{"formula": "TaNbAs₂", "sg": "Pc, monoclinic", "xc": "DFT (r2SCAN)", "arithmetic mean of the Voigt and Reuss shear moduli [GPa]": 100.5, "E_Hill [GPa]": 254.1, "Poisson's ratio from the Hill-averaged bulk and shear moduli": 0.264, "polycrystalline longitudinal sound velocity [km/s]": 5.577, "aggregate shear-wave velocity VS [km/s]": 3.159, "θD from the mean sound velocity [K]": 403.1}